First-principles data

Q: What does LDA give for orthorhombic Nb-V-Mn-Al compound NbV2Mn3Al6 (space group Imm2)?
A: The formation enthalpy is -0.26 eV/atom.

Q: What does PET-OMat-S (machine-learned potential) give for tetragonal ordered Cs0.5Na0.5MgSb (space group P4mm)?
A: The formation enthalpy is -0.53 eV/atom.

Q: What does LDA give for tetragonal NiPdO2 (nickel palladium oxide) (space group I4122) (remark: doubtful: it includes the strain energy of another functional's geometry)?
A: The formation enthalpy is -0.86 eV/atom.

Task: estimate the r²SCAN result for CaZn2Al2Se6 (space group P1).
Answer: formation enthalpy -1.11 eV/atom

Task: estimate the SevenNet-0 (machine-learned potential) result for CaB2S4 (space group Cccm).
Answer: formation enthalpy -0.93 eV/atom

Task: estimate the PET-MAD-S 1.6 (machine-learned potential) result for monoclinic ordered CsRbAuAs0.5P0.5 (space group Pm).
Answer: formation enthalpy -0.58 eV/atom

Q: What does LDA give for rhombohedral ordered Ca2NCl0.5I0.5 (space group R-3m)?
A: The formation enthalpy is -1.74 eV/atom.

Task: estimate the LDA result for monoclinic ordered Sn0.4Ge0.6Se0.4S0.6 (space group Cm) (remark: doubtful: it includes the strain energy of another functional's geometry).
Answer: formation enthalpy -0.35 eV/atom

Q: What does r²SCAN give for tetragonal Ca2IrGaN (calcium iridium gallium nitride) (space group P4/mmm)?
A: The formation enthalpy is -0.64 eV/atom.

Q: What does PBEsol give for rhombohedral Sc2CdO4 (scandium cadmium oxide) (space group R3m)?
A: The formation enthalpy is -2.80 eV/atom.

Task: estimate the PET-OMat-S (machine-learned potential) result for orthorhombic Mg3SSeTe (space group Imm2).
Answer: formation enthalpy -1.15 eV/atom

Q: What does optB86b-vdW give for tetragonal CdCa2NSb (space group P4/mmm)?
A: The formation enthalpy is -0.82 eV/atom.

Task: estimate the r²SCAN result for BaPtSnSi2 (space group I4mm).
Answer: formation enthalpy -0.63 eV/atom

Task: estimate the PET-OMat-S+D3(BJ) (machine-learned potential) result for InAl6N7 (space group R3m).
Answer: formation enthalpy -1.26 eV/atom

Q: What does PBEsol give for orthorhombic RuPdCaSiGe (space group C2221)?
A: The formation enthalpy is -0.73 eV/atom.

Q: What does MACE-MPA-0 (machine-learned potential) give for HfZnGa2 (space group P4/mmm)?
A: The formation enthalpy is -0.40 eV/atom.